Simulation summary

| Crystal | Symmetry | Method | Result |
|---|---|---|---|
| InAlO3 | R3c | HSE06 | complexity factor of the electrons in HSE06 1; electron mass in HSE06, in the lightest direction 0.31 mₑ; electron mass in HSE06, in the heaviest direction 0.35 mₑ; least vertical distance from the electrons' band to the next, near its edge, in HSE06 2.24 eV; assured complexity factor of the electrons in HSE06 1; assured density-of-states mass of the electrons in HSE06 0.32 mₑ |
| BaSi4O9 | P-6c2 | HSE06 | complexity factor of the electrons in HSE06 1; electron mass in HSE06, in the lightest direction 0.44 mₑ; electron mass in HSE06, in the heaviest direction 0.77 mₑ; least vertical distance from the electrons' band to the next, near its edge, in HSE06 1.04 eV; assured complexity factor of the electrons in HSE06 1; assured density-of-states mass of the electrons in HSE06 0.61 mₑ |
| Ag2HgSiO4 | Fmm2 | HSE06 | complexity factor of the electrons in HSE06 1; electron mass in HSE06, in the lightest direction 0.29 mₑ; electron mass in HSE06, in the heaviest direction 0.39 mₑ; assured complexity factor of the electrons in HSE06 1; assured density-of-states mass of the electrons in HSE06 0.33 mₑ; least vertical distance from the electrons' band to the next, near its edge, in HSE06, up to 5 eV 4.92 eV |
| Si2O3Cl2 | I-42d | HSE06 | complexity factor of the electrons in HSE06 1; electron mass in HSE06, in the lightest direction 0.51 mₑ; electron mass in HSE06, in the heaviest direction 0.54 mₑ; least vertical distance from the electrons' band to the next, near its edge, in HSE06 1.52 eV; assured complexity factor of the electrons in HSE06 1; assured density-of-states mass of the electrons in HSE06 0.51 mₑ |
| Mg3Be8Al6GeSiN16 | P3m1 | HSE06 | complexity factor of the electrons in HSE06 1.2; electron mass in HSE06, in the lightest direction 0.48 mₑ; electron mass in HSE06, in the heaviest direction 1.49 mₑ; least vertical distance from the electrons' band to the next, near its edge, in HSE06 0.14 eV; assured complexity factor of the electrons in HSE06 1.2; assured density-of-states mass of the electrons in HSE06 0.68 mₑ |